First-principles data

rutile tin dioxide, Ni-for-Sn substitution, total magnetization (μB): 0 for q = 0, 1 for q = -1, metastable minimum for q = -1 / r²SCAN + one-dimensional multiphonon theory with HSE06 coupling (remark: depends on where the coupling is taken; such values missed their lab check badly, and real capture can be far faster) / direct NMP electron capture cross section, 300 K, charge state 0 1.3e-16 cm²
4H-silicon carbide, complex formed by an interstitial F atom and a Ti-for-Si substitution, 4H polytype, charge 0, spin 1/2, on the quasi-cubic site of Si, about Cs symmetry, nucleus: Si with 4 C at 1.81 to 1.96 Å and 1 Ti at 2.58 Å, 2.58 Å from the atom with the most spin / HSE (remark: this charge is never the stable one) / local spin population from Voronoi analysis 0.035 electrons / p contribution to the site's PAW-sphere spin magnetisation -0.003 electrons / integrated d spin density inside the atomic PAW sphere 0.016 electrons
reaction Cu(hfac)(cod)* → Cu(hfac)* + cod* on Al-terminated θ-CuAl2(001) precovered with 3.8 CH3 per nm², 1.83 nm² cell, cod: 1,5-cyclooctadiene, hfac: hexafluoroacetylacetonate / harmonic transition-state theory on RPBE//rev-vdW-DF2 (remark: the surface itself rearranges; a bond is so stretched that an adsorbate may be little more than its pieces; an adsorbed state may be short-lived; it may split as it lands; the saddle has no imaginary mode on a rigid slab; the search may have missed a lower arrangement of the layer; may be too fast, as any rise to the separated fragments isn't counted; further bonds break past the saddle) / log10(k_1/s⁻¹), forward step, T = 200 °C 4.6 / log10(k_1/s⁻¹), forward step, T = 300 °C 6.1 / log10(k_1/s⁻¹), forward step, T = 400 °C 7.2
a-Ga-Zn-O (cation ratio Ga:Zn = 2:1), O atom (bonded to 2 Ga and 1 Zn; 2.72 Å from the defect) at interstitial H (charge +1; as a hydroxyl; nearest metals Ga at 2.5 Å, Ga at 2.6 Å, Ga at 2.7 Å, Zn at 2.9 Å and Ga at 2.9 Å) / HSE06 on r²SCAN geometries (remark: such values missed their lab check; a learned potential made the glass; includes a lasting rearrangement of the glass) / nuclear quadrupole coupling constant C_Q of ¹⁷O 5.71 MHz
Sn5Cu6 (C2/c, monoclinic), η′-phase structure, axes b < c < a, β = 98°, in shear on (110) along [-110], other stresses relaxed / r²SCAN / interatomic distance of the most elongated Cu-Sn neighbor pair at 17.5% applied shear strain 3.039 Å / interatomic distance of the most elongated Cu-Sn neighbor pair at 19.2% applied shear strain 3.154 Å / interatomic distance of the most elongated Cu-Sn neighbor pair at 21% applied shear strain 3.305 Å / interatomic distance of the most elongated Cu-Sn neighbor pair at 24.5% applied shear strain 3.829 Å
a-In-Ga-O (cation ratio In:Ga = 1:5), O atom (neighbours Ga at 1.91 Å (which has 5 O), In at 2.12 Å (6 O), In at 2.13 Å (5 O); 2.78 Å from the defect) at an O vacancy (charge 0; the missing O was bonded to 1 In and 2 Ga; nearest metals In at 1.5 Å, Ga at 1.8 Å, Ga at 2.5 Å, Ga at 3.4 Å and Ga at 3.7 Å), 1 eV broadening, energies calibrated against the measured ZnO peak / LAK with a full core hole on r²SCAN geometries (remark: such values missed their lab check; a learned potential made the glass) / O K-edge absorption onset at a cross section of 0.25 Mb 531.56 eV / center of gravity of the O K-edge absorption from 528 to 548 eV 538.60 eV / oxygen K-edge absorption peak energy (1st of 4 peaks) 533.0 eV / hν at the 2nd of 4 O K-edge absorption maxima 535.3 eV / energy of the 3rd of 4 absorption maxima at the oxygen K edge 539.1 eV / X-ray absorption peak energy E_p (O K edge, 4th of 4 peaks) 543.3 eV
silicon, complex formed by an interstitial Mn atom and a substitutional Au dopant, charge +1, spin 3/2, about C3v symmetry, nucleus: Si with 4 Si at 2.34 to 2.35 Å, 4.84 Å from the atom with the most spin, mean of 3 alike / DD-PBE0 on HSE06 geometries (remark: may be spin-contaminated; sensitive to the k-mesh) / local spin population from Voronoi analysis 0.018 electrons
gas-phase dissociative ionization e⁻ + NbCl5(PMe3) → NbCl5⁺ + PMe3 + 2 e⁻ / ωB97M-V//ωB97X-D3(BJ) (remark: not checked against measurements) / thermochemical reaction threshold ΔE(0 K) 11.52 eV